Computed values

At the HSE06 + one-dimensional multiphonon theory level, interstitial Cu in monoclinic HfO2 (space group P21/c) (net spin 1 μB at charge 0 and 0 μB at charge -1) (remark: one charge is never the lowest (negative U); from an extrapolated curve; such values missed their lab check badly, and real capture can be far faster) shows an electron capture cross section by direct multiphonon emission at 300 K for the defect in charge state 0 of 2.6e-14 cm², an electron capture cross section by direct multiphonon emission at 150 K for the defect in charge state 0 of 4.1e-14 cm², an electron capture cross section by direct multiphonon emission at 450 K for the defect in charge state 0 of 1.9e-14 cm², a direct multiphonon electron capture coefficient at 300 K for the defect in charge state 0 of 2.5e-07 cm³/s and an activation energy of the electron capture cross-section near 300 K, charge state 0 of -0.02 eV.
At the HISS + one-dimensional multiphonon theory with HSE06 coupling level, an interstitial iron atom in 4H-carborundum (space group P63mc, #186) (net spin 0 μB at charge +2 and 1 μB at charge +1, in a metastable form at charge +1) (remark: a lower electronic state was found; such values missed their lab check badly, and real capture can be far faster) shows a direct multiphonon hole capture cross-section at 300 K, charge state +1 of 1.7e-21 cm².
According to HSE06 + one-dimensional multiphonon theory, a native nitrogen interstitial in hexagonal gallium mononitride (net spin 1 μB at charge 0 and 0 μB at charge -1) (remark: other routes probably dominate; such values missed their lab check badly, and real capture can be far faster) has an electron capture cross section by direct multiphonon emission at 300 K for the defect in charge state 0 of 1.6e-19 cm², an electron capture cross section by direct multiphonon emission at 150 K for the defect in charge state 0 of 2.4e-19 cm², an electron capture cross section by direct multiphonon emission at 450 K for the defect in charge state 0 of 1.1e-19 cm², a direct multiphonon electron capture coefficient at 300 K for the defect in charge state 0 of 4.1e-12 cm³/s, an activation energy of the electron capture cross-section near 300 K, charge state 0 of -0.02 eV and a direct multiphonon hole capture cross-section at 300 K, charge state -1 of 2.4e-24 cm².
At the HSE06 + one-dimensional multiphonon theory level, interstitial Ir in β-Si3N4 (space group P63/m) (net spin 0 μB at charge -1 and 1 μB at charge -2) (remark: one charge is never the lowest (negative U); other routes probably dominate; such values missed their lab check badly, and real capture can be far faster) shows an electron capture cross section by direct multiphonon emission at 300 K for the defect in charge state -1 of 5.8e-22 cm², an electron capture cross section by direct multiphonon emission at 150 K for the defect in charge state -1 of 1.4e-24 cm², an electron capture cross section by direct multiphonon emission at 450 K for the defect in charge state -1 of 6.3e-21 cm², a direct multiphonon electron capture coefficient at 300 K for the defect in charge state -1 of 8e-15 cm³/s and an activation energy of the electron capture cross-section near 300 K, charge state -1 of 0.18 eV.